{"formula": "Ag3YLa2", "sg": "P4/mmm", "xc": "r2SCAN", "modulus of rigidity (G) [GPa]": 19.9, "Young's modulus [GPa]": 53.8, "ν": 0.35, "D_calc [g/cc]": 7.24, "bulk modulus of elasticity [GPa]": 59.5, "universal elastic anisotropy (AU)": 0.53}
{"formula": "Nb2Pd", "sg": "Fmmm", "xc": "r2SCAN", "modulus of rigidity (G) [GPa]": 66.7, "Young's modulus [GPa]": 180, "ν": 0.35, "D_calc [g/cc]": 9.64, "bulk modulus of elasticity [GPa]": 193, "universal elastic anisotropy (AU)": 1.3}
{"formula": "GeBr2F10", "sg": "P21/c", "xc": "r2SCAN+rVV10", "modulus of rigidity (G) [GPa]": 9.1, "Young's modulus [GPa]": 23.8, "ν": 0.31, "D_calc [g/cc]": 3.80, "bulk modulus of elasticity [GPa]": 20.4, "universal elastic anisotropy (AU)": 2.2, "experimental value": "GeBr2F10 (monoclinic): density = 3.46 g/cm³ (single crystal, X-ray density, single-crystal X-ray diffraction)"}
{"formula": "Gd6C3Cl5", "sg": "C2/m", "xc": "r2SCAN", "modulus of rigidity (G) [GPa]": 33.4, "Young's modulus [GPa]": 82.4, "ν": 0.23, "D_calc [g/cc]": 6.20, "bulk modulus of elasticity [GPa]": 47.6, "universal elastic anisotropy (AU)": 1.5}
{"formula": "Zn2V3TiC2", "sg": "P3m1", "xc": "r2SCAN", "modulus of rigidity (G) [GPa]": 104, "Young's modulus [GPa]": 256, "ν": 0.24, "D_calc [g/cc]": 6.03, "bulk modulus of elasticity [GPa]": 161, "universal elastic anisotropy (AU)": 0.07}
{"formula": "AlZnZrHf", "sg": "I-4m2", "xc": "r2SCAN", "modulus of rigidity (G) [GPa]": 43.4, "Young's modulus [GPa]": 115, "ν": 0.33, "D_calc [g/cc]": 8.13, "bulk modulus of elasticity [GPa]": 112, "universal elastic anisotropy (AU)": 3.9}
{"formula": "Al15Ga4AuLa5", "sg": "I4mm", "xc": "r2SCAN", "modulus of rigidity (G) [GPa]": 35.5, "Young's modulus [GPa]": 92.5, "ν": 0.30, "D_calc [g/cc]": 5.05, "bulk modulus of elasticity [GPa]": 78.5, "universal elastic anisotropy (AU)": 0.31}
{"formula": "Mn3Cu3S8", "sg": "R-3m", "xc": "r2SCAN", "modulus of rigidity (G) [GPa]": 34.0, "Young's modulus [GPa]": 90.0, "ν": 0.32, "D_calc [g/cc]": 4.30, "bulk modulus of elasticity [GPa]": 85.4, "universal elastic anisotropy (AU)": 0.74}